We ran HSE06 + spin-orbit coupling on mobile electrons in BaSrCaSeO₆ (No. 216) and found that its maximum S²σ/τ at 300 K is 6.0 ×10¹⁰ W/(m K² s), its maximum S²σ/τ at 600 K is 18 ×10¹⁰ W/(m K² s) and its maximum S²σ/τ at 900 K is 30 ×10¹⁰ W/(m K² s).